First-principles data

Calculations on Ba2PBr (R-3m) with r2SCAN+rVV10 yield a crystallographic density D_x of 4.34 g/cm³, a formation energy with respect to competing phases of -64 meV per atom and a crystal binding energy relative to isolated atoms of 4.22 eV atom⁻¹. In the lab, Ba2PBr (R-3m) shows a density of 4.33 g/cm³ (anti-α-NaFeO2 type).
With DFT-HSE06, we obtain for Rb₂Sn₂O₃ (R-3m) a calculated electronic band gap of 1.74 eV.
Calculations on a (131)-oriented surface of Sc₃SiTe₂ (C2/m) with DFT-r2SCAN yield an E_surf of 0.57 J/m2.
With DFT-r2SCAN, we obtain for the (013) surface of Y4O4S3 (Amm2) an E_surf of 0.95 J/m2.